harmonic transition-state theory on RPBE//rev-vdW-DF2 predicts that the surface reaction BHOH_ads → BOH_ads + H_ads on single-crystal W(110) has a log10 of the forward rate constant in s⁻¹ at 200 °C of 12.0, a log10 of the forward rate constant in s⁻¹ at 300 °C of 12.3, a log10 of the forward rate constant in s⁻¹ at 400 °C of 12.4 and a log10 of the backward rate constant in site⁻¹ s⁻¹ at 300 °C and unit coverages of 9.6.